Calculations on Ge substituting for In (GeIn) in w-indium(III) nitride (in the q = +1 charge state) with HSE yield an on-site spring constant k_min of germanium in the most compliant direction of 22.4 eV/Å², an on-site force constant of Ge along the intermediate principal axis of 22.6 eV/Å² and a Ge self-force constant along the stiffest principal axis of 22.6 eV/Å².

With r²SCAN+rVV10, we obtain for a free-standing (011) slab of polar orthorhombic (Pca21) HfO2 with 10 cation layers (c as the polar axis, unpassivated) (remark: not checked against measurements; it may have no barrier to the lower form; only metastable) a mean cation–O bond length for 2-coordinate O on the positively polarized surface of 2.00 Å, a mean QTAIM charge of O with 2 nearest-neighbour cations at the polarisation's positive face of -1.29 e, a mean cation–O bond length for 3-coordinate O on the positively polarized surface of 2.13 Å and a mean QTAIM charge of O with 3 nearest-neighbour cations at the polarisation's positive face of -1.32 e.

With PBEsol on rescaled r²SCAN geometries, we obtain for the substitutional-interstitial Ti-O pair (Ti on the Mo site) in molybdenum (Mo) in No. 229 (108-site supercell, pair separation 1.87 Å, 4 common host neighbors, O coordinated by 5 Mo) (remark: not checked against measurements) an E_bind (> 0 attractive, < 0 repulsive) of 0.819 eV.

Calculations on oxygen vacancy (V_O) in amorphous InGaZnO4 quenched at 270 K/ps (168-atom model no. 2) with r²SCAN + transition-state theory (remark: a learned potential made the glass; not checked against measurements; corrected for the glass's own relaxation) yield a base-10 logarithm of the defect diffusivity in cm²/s at 100 °C in the +2 charge state of -18.9, a base-10 logarithm of the defect diffusivity in cm²/s at 200 °C in the +2 charge state of -15.1, a base-10 logarithm of the defect diffusivity in cm²/s at 300 °C in the +2 charge state of -12.5 and a base-10 logarithm of the defect diffusivity in cm²/s at 400 °C in the +2 charge state of -10.7.